First-principles data

r²SCAN+rVV10 predicts that Tl2HgS4 [I-4] has a mass density of 6.69 g/cm³, an energy relative to competing phases of 77 meV per atom and a cohesive energy per atom of 2.70 eV/atom. DFT (r2SCAN) gives ZrSnGe [P4/nmm] a net magnetic moment μ of 0.00 μB per atom. DFT (r2SCAN) gives α-Zn3(PO4)2 [C2/c] a mass density of 3.83 g/cm³, an energy relative to competing phases of -20 meV per atom and a cohesive energy per atom of 4.74 eV/atom. Experiment gives it a density of 3.83 g/cm³ (monoclinic). DFT (r2SCAN) gives Tc2ZnSi3 [Amm2] a net magnetic moment μ of 0.00 μB per atom.